Computed values

C on Si's site near the interface of nitrided SiO2 on the polar faces of 4H-SiC, 0.9 Å into the amorphous SiO2 from interface 2, the C face, (000-1), of 4H-SiC against nitrided SiO2, at a site bonded to 1 C + 3 O, Fermi level at the VBM of 4H-SiC, against graphite and Si | HSE (remark: one site in one model; includes a wider rearrangement of the stack; not checked against measurements) | formation energy (q = 0): 4.93 eV